Compound & Case & Theory & Remark & Standard Gibbs energy change at 25 °C [kJ/mol] \\
\hline
aqueous conversion of [Ce(OH)4(H2O)2] (distorted octahedral, singlet) to [Ce(OH)4(H2O)3] (pentagonal bipyramidal, singlet) & balanced by liquid water & LC-ωPBE-D3(BJ)/SMD//B3LYP-D4 with no outer waters & not checked against measurements & 25.6 \\
aqueous conversion of [Ce(C2O4)(H2O)6]²⁺ (square antiprismatic, singlet, ligand bound by 2 carboxyl O) to [Ce(C2HO4)(OH)(H2O)6]²⁺ (dodecahedral, singlet, ligand bound by 1 carboxyl O, protonated at carboxyl O) & balanced by liquid water; ligand, in any protonation state: oxalate & ωB97M-V/SMD//B3LYP-D4 with 12 explicit outer waters and a learned potential's vibrations & not checked against measurements; unsure by about 10 kJ/mol & 41.0 \\
aqueous conversion of [AsO(OH)3] (tetrahedral, singlet) to [As(OH)5] (trigonal bipyramidal, singlet) & balanced by liquid water & LC-ωPBE-D3(BJ)/SMD//B3LYP-D4 with no outer waters & not checked against measurements & 19.2 \\
aqueous conversion of [Sn(OH)2(H2O)] (distorted trigonal pyramidal, singlet) to [Sn(OH)2] (bent, singlet) & balanced by liquid water & r²SCAN-D4/SMD//B3LYP-D4 with no outer waters & not checked against measurements & 15.8 \\
aqueous conversion of [Zr(C2H4NO2)(OH)3(H2O)] (distorted octahedral, singlet, ligand bound by 1 amine N and 1 carboxyl O) to [Zr(C2H4NO2)(OH)3(H2O)2] (capped octahedral, singlet, ligand bound by 1 amine N and 1 carboxyl O) & balanced by liquid water; ligand, in any protonation state: glycinate & LC-ωPBE-D3(BJ)/SMD//B3LYP-D4 with no outer waters & not checked against measurements & 18.8 \\
aqueous conversion of [Zn(C2H4NO2)(OH)(H2O)3] (octahedral, singlet, ligand bound by 1 amine N and 1 carboxyl O) to [Zn(C2H4NO2)(OH)(H2O)2] (trigonal bipyramidal, singlet, ligand bound by 1 amine N and 1 carboxyl O) & balanced by liquid water; ligand, in any protonation state: glycinate & r²SCAN-D4/SMD//B3LYP-D4 with no outer waters & not checked against measurements & -8.5 \\
aqueous conversion of [Sc(HPO4)(H2O)5]⁺ (pentagonal bipyramidal, singlet, ligand bound by 2 phosphoryl O, protonated at phosphoryl O) to [Sc(H2PO4)(OH)(H2O)5]⁺ (capped trigonal prismatic, singlet, ligand bound by 1 phosphoryl O, protonated at phosphoryl O ×2) & balanced by liquid water; ligand, in any protonation state: phosphate & ωB97M-V/SMD//B3LYP-D4 with no outer waters & not checked against measurements & 15.1 \\
aqueous conversion of [Bi(NH3)4(H2O)4]³⁺ (distorted dodecahedral, singlet) to [Bi(NH3)4]³⁺ (seesaw, singlet) & balanced by liquid water & PBE0-D3(BJ)/SMD//B3LYP-D4 with no outer waters & not checked against measurements & 4.2 \\
aqueous conversion of [Ru(C2H4N4)(H2O)5]³⁺ (octahedral, doublet, ligand bound by 1 ring N, protonated at ring N) to [Ru(C2H5N4)(OH)(H2O)4]³⁺ (octahedral, doublet, ligand bound by 1 ring N, protonated at ring N ×2) & balanced by liquid water; ligand, in any protonation state: 3-amino-1,2,4-triazole & r²SCAN-D4/SMD//B3LYP-D4 with no outer waters & not checked against measurements & -2.4 \\
aqueous conversion of [Zr(C5H7O2)(OH)3(H2O)] (distorted octahedral, singlet, ligand bound by 2 carbonyl O) to [Zr(C5H7O2)(OH)3] (trigonal bipyramidal, singlet, ligand bound by 2 carbonyl O) & balanced by liquid water; ligand, in any protonation state: acetylacetonate & ωB97M-V/SMD//B3LYP-D4 with no outer waters & not checked against measurements & 20.5 \\
aqueous conversion of [TeO2(OH)4]²⁻ (octahedral, singlet) to [TeO4]²⁻ (tetrahedral, singlet) & balanced by liquid water & ωB97M-V/SMD//B3LYP-D4 with no outer waters & not checked against measurements & -10.7 \\
aqueous conversion of [In(H2O)6]³⁺ (octahedral, singlet) to [In(H2O)8]³⁺ (square antiprismatic, singlet) & balanced by liquid water & PBE0-D3(BJ)/SMD//B3LYP-D4 with no outer waters & not checked against measurements & 35.5 \\
the aqueous conversion of [TaO(NH3)(OH)3(H2O)] (distorted octahedral, singlet) to [Ta(NH3)(OH)5] (octahedral, singlet) & balanced by liquid water & r²SCAN-D4/SMD//B3LYP-D4 with no outer waters & not checked against measurements & -9.5 \\
aqueous conversion of [Al(HCO3)(OH)(H2O)4]⁺ (octahedral, singlet, ligand bound by 1 O, protonated at O) to [Al(HCO3)(OH)(H2O)3]⁺ (trigonal bipyramidal, singlet, ligand bound by 1 O, protonated at O) & balanced by liquid water; ligand, in any protonation state: carbonate & LC-ωPBE-D3(BJ)/SMD//B3LYP-D4 with no outer waters & not checked against measurements & 14.4 \\
aqueous conversion of [YF(H2O)7]²⁺ (dodecahedral, singlet) to [YF(H2O)6]²⁺ (pentagonal bipyramidal, singlet) & balanced by liquid water & LC-ωPBE-D3(BJ)/SMD//B3LYP-D4 with no outer waters & not checked against measurements & 8.1 \\
aqueous conversion of [Cu(C2H7O7P2)(H2O)4]⁺ (octahedral, doublet, ligand bound by 1 alcohol OH and 1 phosphoryl O, protonated at coordinated alcohol O and phosphoryl O ×3) to [Cu(C2H7O7P2)(H2O)4]⁺ (square pyramidal, doublet, ligand bound by 1 phosphoryl O, protonated at alcohol O and phosphoryl O ×3) & ligand, in any protonation state: 1-hydroxyethane-1,1-diphosphonate & ωB97M-V/SMD//B3LYP-D4 with no outer waters & not checked against measurements & 11.3 \\
aqueous conversion of [In(C3H4N2)(OH)(H2O)4]²⁺ (octahedral, singlet, ligand bound by 1 ring N, protonated at ring N) to [In(C3H4N2)(OH)(H2O)5]²⁺ (pentagonal bipyramidal, singlet, ligand bound by 1 ring N, protonated at ring N) & balanced by liquid water; ligand, in any protonation state: imidazole & PBE0-D3(BJ)/SMD//B3LYP-D4 with no outer waters & not checked against measurements & 20.1 \\
the aqueous conversion of [Y(HO2)(H2O)6]²⁺ (distorted dodecahedral, singlet, ligand bound by 1 O and 1 OH, protonated at coordinated O) to [Y(HO2)(H2O)8]²⁺ (capped square antiprismatic, singlet, ligand bound by 1 O, protonated at O) & balanced by liquid water; ligand, in any protonation state: peroxide & LC-ωPBE-D3(BJ)/SMD//B3LYP-D4 with no outer waters & not checked against measurements & 47.9 \\
aqueous conversion of [Cu(CN)(H2O)3] (tetrahedral, singlet, ligand bound by 1 C) to [Cu(CN)(H2O)2] (trigonal planar, singlet, ligand bound by 1 C) & balanced by liquid water; ligand, in any protonation state: cyanide & ωB97M-V/SMD//B3LYP-D4 with 12 explicit outer waters and a learned potential's vibrations & not checked against measurements; unsure by about 10 kJ/mol & 9.0 \\
the aqueous conversion of [Al(C4H4O4)(H2O)5]⁺ (octahedral, singlet, ligand bound by 1 carboxyl O) to [Al(C4H5O4)(OH)(H2O)4]⁺ (octahedral, singlet, ligand bound by 1 carboxyl O, protonated at carboxyl O) & balanced by liquid water; ligand, in any protonation state: succinate & PBE0-D3(BJ)/SMD//B3LYP-D4 with no outer waters & not checked against measurements & 6.5 \\
the aqueous conversion of [Zn(C2H6O7P2)(H2O)4] (octahedral, singlet, ligand bound by 2 phosphoryl O, protonated at alcohol O and phosphoryl O ×2) to [Zn(C2H6O7P2)(H2O)4] (trigonal bipyramidal, singlet, ligand bound by 1 phosphoryl O, protonated at alcohol O and phosphoryl O ×2) & ligand, in any protonation state: 1-hydroxyethane-1,1-diphosphonate & ωB97M-V/SMD//B3LYP-D4 with no outer waters & not checked against measurements & 9.3 \\
aqueous conversion of [In(C2H3N3)(OH)(H2O)4]²⁺ (octahedral, singlet, ligand bound by 1 ring N, protonated at ring N) to [In(C2H3N3)(OH)(H2O)5]²⁺ (pentagonal bipyramidal, singlet, ligand bound by 1 ring N, protonated at ring N) & balanced by liquid water; ligand, in any protonation state: 1,2,3-triazole & ωB97M-V/SMD//B3LYP-D4 with no outer waters & not checked against measurements & 17.6 \\
aqueous-phase transformation of octahedral [GeF$_2$(OH)$_2$(H$_2$O)$_2$] into trigonal bipyramidal [GeF$_2$(OH)$_2$(H$_2$O)] (both singlets) & balanced by liquid water & ωB97M-V/SMD//B3LYP-D4 with 12 explicit outer waters and a learned potential's vibrations & not checked against measurements; unsure by about 10 kJ/mol & 10.0 \\
aqueous conversion of [Y(C5H7O2)(H2O)6]²⁺ (dodecahedral, singlet, ligand bound by 2 carbonyl O) to [Y(C5H7O2)(H2O)7]²⁺ (capped square antiprismatic, singlet, ligand bound by 2 carbonyl O) & balanced by liquid water; ligand, in any protonation state: acetylacetonate & ωB97M-V/SMD//B3LYP-D4 with 12 explicit outer waters and a learned potential's vibrations & not checked against measurements; unsure by about 10 kJ/mol & 10.0 \\